Simulation summary

| compound | symmetry | case | functional | result |
|---|---|---|---|---|
| BiNa | - | (110) surface slab, approx. thickness: 12 Å, orientation: {100} (parent cubic basis), substitution: Li for outermost Na | GGA-PBEsol | work function 4.1 eV |
| ordered CdS₀.₈Se₀.₂(112̄0) surface | R3m, rhombohedral | thickness t = 4.2 Å | GGA-PBE | surface energy 0.3 J/m² |